Computed values

triclinic Ni15MnO16 (space group P-1) | r2SCAN+U | bulk modulus B0: 208 GPa
BeV2O4 (space group P21/c) | r2SCAN+U | bulk modulus B0: 212 GPa
tetragonal AlIr2O6 (space group P4_2/mnm) | r²SCAN | bulk modulus B0: 274 GPa
tetragonal Rb2PdSi5S12 (space group P4/n) | r²SCAN | bulk modulus B0: 15 GPa
orthorhombic LiMg4CrF12 (space group P2_12_12) | r²SCAN | bulk modulus B0: 94 GPa
Zr36Cd18N19 (space group Amm2) | r²SCAN | bulk modulus B0: 132 GPa
monoclinic Ti2Te3 (space group Cm) | PBEsol | bulk modulus B0: 60 GPa
KPt3Ga2 (space group P6/mmm) | r²SCAN | bulk modulus B0: 127 GPa